Calculations on the reaction O-H* + Ru(chd)(CO)3 → O-Ru(CO)3(chd·H)* (Ru(chd)(CO)3 = tricarbonyl(1,3-cyclohexadiene)ruthenium) at a full inhibitor layer of butylphosphonic acid (bound by BuPO3H2 + OH* → PC4H10O3* + H2O; 3.4 per nm²) on amorphous SiO2 with 4.1 OH/nm² (in-plane cell area 1.45 nm²) with ωB97M-V//r2SCAN+rVV10 (remark: not checked against measurements; from a constrained structure, not a true saddle; one patch of a glass that a learned potential made; the slab has a lower form) yield an energy of the transition state with respect to the separated reactants of 4.51 eV, a barrier height measured from the adsorbed state of 5.34 eV and a TS energy on the inhibited surface relative to that on the uninhibited surface, each at its best site of 4.61 eV.